Calculated properties

Compound & Symmetry & Case & Functional & Result \\
\hline
tetragonal Fe$_2$Pt & I4/mmm, #139 & - & DFT (r2SCAN) & lead of parallel spins over the best other order 14 meV per magnetic atom \\
tetragonal LiBe$_2$InTe$_4$ & I$\bar{4}$, #82 & interstitial H atom ($\mathrm{H_{i}}$) & the study of a defect (r2SCAN+rVV10, against HSE06's band edges) & defect's formation energy in mid-gap, under the growth that favours it 2.04 eV \\
pilsenite (Bi$_4$Te$_3$) & R$\bar{3}$m, #166 & - & r2SCAN+D4 & bulk modulus 34 GPa \\
hexagonal LaNi$_4$B & P6/mmm, #191 & (11$\bar{2}$2)-oriented surface, non-spin-polarized & DFT (r2SCAN) & work function 3.50 eV \\
orthorhombic KC$_3$H$_3$O$_4$N$_2$·H$_2$O & Pnnm, #58 & - & hybrid DFT (HSE06) & calculated least direct gap 4.89 eV \\
tetragonal CuZn$_2$GaTe$_4$ & I$\bar{4}$2m, #121 & - & hybrid DFT (HSE06) & calculated band gap 1.70 eV \\
K2As3 & Fddd & - & DFT (r2SCAN) & bulk modulus 16 GPa \\
triclinic W$_5$TcAs$_{12}$ & P1, #1 & - & DFT (r2SCAN) & formation energy -0.09 eV/atom \\
NaHf5Ti2Si7Te7 & C2/c & - & DFT (r2SCAN) & bulk modulus 35 GPa \\
Ca2MgMoO6 & P21/c & - & hybrid DFT (HSE06) & bulk modulus in HSE06 147 GPa; shear modulus in HSE06 85 GPa; Young's modulus in HSE06 214 GPa \\
cubic ZrFeSb & F$\bar{4}$3m, #216 & (331)-oriented surface & DFT (r2SCAN) & surface energy 1.49 J/m2 \\
orthorhombic LuZrW$_3$C$_5$ & Pmn2$_1$, #31 & - & DFT (r2SCAN) & density 12.82 g/cm³; energy above competing phases 70 meV/atom; cohesive energy 7.56 eV/atom; states at Fermi level 0.38 per eV per atom \\
Zr3SnO7 & Pmmn & (001) surface & DFT (r2SCAN) & ionization potential 5.82 eV \\
rhombohedral Th$_2$Ta$_4$Al$_7$ & R$\bar{3}$m, #166 & - & DFT (r2SCAN) & calculated band gap 0.00 eV \\
rhombohedral RuIr & R$\bar{3}$m, #166 & (0001)-oriented surface, slab: large & RPBE & adsorption energy of H by RPBE -0.27 eV \\
orthorhombic ZnAuF$_7$ & Imma, #74 & - & r2SCAN+rVV10 & magnetic moment 0.00 μB/atom \\
CuNbO3 & C2/m & - & r2SCAN+rVV10 & formation energy -2.17 eV/atom \\
tetragonal SrCo$_7$Si$_3$ & P4/nmm, #129 & - & DFT (r2SCAN) & shear modulus 47 GPa; Young's modulus 114 GPa \\
RhTa2O6 & P42/mnm & - & DFT (r2SCAN) & volume 11.8 Å³/atom \\
orthorhombic IrSn$_2$ & Cmce, #64 & (201)-oriented surface & DFT (r2SCAN) & work function 4.62 eV \\
hexagonal Ni$_2$ZrSi & P6$_3$/mmc, #194 & (10$\bar{1}$6)-oriented surface & DFT (r2SCAN) & surface energy 2.33 J/m2 \\
monoclinic Cs$_6$Sc$_8$O$_{15}$ & C2/m, #12 & - & a learned potential, on a structure that the potential relaxed and DFT didn't & volume by a learned potential, on a structure that it relaxed and DFT didn't 16.55 Å³ per atom; formation energy by a learned potential, on a structure that it relaxed and DFT didn't -3.117 eV per atom; energy above rivals by a learned potential, on a structure that it relaxed and DFT didn't 44 meV per atom \\
orthorhombic copper indium diselenide & Pbam, #55 & - & r2SCAN+rVV10 & mean surface energy of the equilibrium shape 0.43 J/m²; share of the equilibrium shape on its main form of face 48 %; flatness of the equilibrium shape 2.14; elongation of the equilibrium shape 1.18; sphericity of the equilibrium shape 0.81; formation energy of a 5 nm particle -0.424 eV per atom \\
trigonal GaPHCl & P$\bar{3}$m1, #164 & - & hybrid DFT (HSE06) & calculated band gap 2.88 eV \\